Within HSE06 on r²SCAN geometries, a Zn atom (bonded to 4 O; 3.45 Å from the defect) at interstitial H (charge -1; as H on metal; nearest metals In at 1.9 Å, In at 2.0 Å, Zn at 2.2 Å, Ga at 3.2 Å and Zn at 3.3 Å) in low-density non-crystalline InGaZnO4 (mass density 5.53 g/cm³) (remark: such values missed their lab check; a learned potential made the glass; usually not the lowest form at this charge; the sign means little, as η is near 1) is found to have a nuclear quadrupole coupling constant C_Q of ⁶⁷Zn of 20.6 MHz.